{"compound": "Al2GaN3", "space_group": "Immm", "method": "r2SCAN meta-GGA", "harmonic mean of the directional hole effective masses [m0]": 0.720}
{"compound": "CuPt-ordered In0.5Ga0.5P", "method": "revPBE", "harmonic mean of the directional hole effective masses [m0]": 0.188}